Calculated properties

According to r²SCAN+rVV10, V2AlAs3 in P3m1 has a cell volume per atom of 18.7 Å3/atom.

At the r²SCANh level, LaNiO2 in C2/m shows a highest magnetic moment on any atom of 0.92 Bohr magnetons, a saturation magnetic polarisation Js of 0.00 T and an energy gain of the FM state over the most stable alternative spin configuration of -4 meV per magnetic atom.

According to DFT-r2SCAN, AlInO in P21/m has a cell volume per atom of 16.4 Å3/atom.

At the DFT-r2SCAN level, Ba3Cu2O5 in Cmcm shows a heat of formation of -2.05 eV per atom.

At the r²SCAN+U level, GeO5Ti2 in P-3 shows a mass per unit volume of 3.99 g cm⁻³ and a decomposition energy (negative if stable) of 92 meV atom⁻¹.

At the DFT-r2SCAN level, SrNi2H6 in P6/mmm shows a magnetic moment per atom of 0.00 μB per atom.

At the DFT-HSE06 level, Ca3O5Si in P63mc shows a calculated minimum direct band gap of 4.38 eV.

According to PBEsol+DMFT at 600 K, LiMn2O4 in Imma (double counting: following, bands: pbesol, kelvin: 600) has a percentage of magnetic-ion-derived states at the poorer edge of the DMFT gap Eg, reported as 0 if Eg is zero or set by a wide band of 31 %.

At the DFT-r2SCAN level, Ag2HfSiO5 in Cmcm shows a magnetic moment per atom of 0.00 μB per atom.

According to DFT-r2SCAN, HfRe6W2Zr3 in Cm has a cell volume per atom of 17.6 Å3/atom.

At the DFT-r2SCAN level, BN5Zr3 in P-62m shows a heat of formation of -1.43 eV per atom.

At the DFT-HSE06 level, K4Mo2O9 in Cm shows a calculated minimum direct band gap of 4.83 eV.